An O atom (bonded to 1 In, 1 Ga and 2 Zn; 2.93 Å from the defect) at an O vacancy (charge 0; the missing O was bonded to 1 In, 1 Ga and 1 Zn; nearest metals Ga at 1.6 Å, Zn at 1.6 Å, In at 1.9 Å, Ga at 3.5 Å and Ga at 3.6 Å) in amorphous InGaZnO4 (cooled at 3 K/ps) was studied in HSE06 on r²SCAN geometries (remark: such values missed their lab check; a learned potential made the glass; the sign means little, as η is near 1), where its quadrupole coupling C_Q of ¹⁷O equals 0.83 MHz.
the reaction Co(acac)* → Co(CH3C(O)CC(CH3)O)* + H* on Co/Si-terminated CoSi2(110) (acac: acetylacetonate) was studied in optB88-vdW//rev-vdW-DF2 (remark: this method puts whole depositions too far uphill), where its reaction energy (each species adsorbed separately) equals 0.02 eV.
An O atom (bonded to 2 In and 2 Zn; 2.17 Å from the defect) at an O vacancy holding two H (charge +2; as one H on metal and a hydroxyl; the missing O was bonded to 4 In; nearest metals In at 2.2 Å, In at 2.2 Å, In at 2.5 Å, Zn at 3.0 Å and In at 3.1 Å) in amorphous phase of In-Ga-Zn-O with 2:1:3 cation stoichiometry was studied in LAK on r²SCAN geometries (remark: such values missed their lab check; a learned potential made the glass; includes a lasting rearrangement of the glass), where its quadrupole coupling C_Q of ¹⁷O equals -2.21 MHz.
A Rh-for-Sb substitution in antimonselite (Sb2Se3) (at the 4c position, 5 × Se at ⟨d⟩ = 2.84 Å) was studied in DD-RSH-CAM (remark: this charge state isn't settled), where its distance from the Rh atom to its nearest neighbour, Se (charge -4) equals 2.42 Å and its displacement of the Rh atom from the lattice site (charge -4) equals 1.88 Å.